As2SeS2, nanosheet
functional: MS2
electron affinity: 3.56 eV

Ti4GeSi7 in C2
functional: r2SCAN meta-GGA
volume: 14.2 Å³/atom

TaMnRuAl in F-43m, -1% biaxial strain in the (001) plane
functional: PET-OMat-S (machine-learned potential)
energy relative to the unstrained cell: 2.777 meV/atom
mean in-plane stress, positive in tension: -3.085 GPa

trigonal NbV2O6 in P-3m1, no. 164, on the lattice of NbZr2O6
functional: r2SCAN+D3(BJ)-ATM
remark: doubtful: the average over energy may be far from the value at the Fermi level itself, and can even change the other way
density of states within about 0.2 eV of the Fermi level: 0.586 states/eV per atom

orthorhombic TiTaCu2 in Pmm2, no. 25
functional: DFT (PBE)
lattice constant a: 2.750 Å
lattice constant b: 4.633 Å
lattice constant c: 4.728 Å
density: 9.811 g/cm³
mean distance to the nearest neighbour: 2.734 Å

orthorhombic FeSbAs in Pmn2_1, no. 31, -1% biaxial strain in the (001) plane
functional: DFT (PBE)
volume: 17.4 Å³/atom

trigonal ordered Hf0.5Ti0.5Se2 in P-3m1, no. 164, +3% uniaxial strain along [11-20]
functional: rev-vdW-DF2
volume: 23.5 Å³/atom

LuAgSn in P-62m
functional: r2SCAN meta-GGA
formation energy: -0.54 eV/atom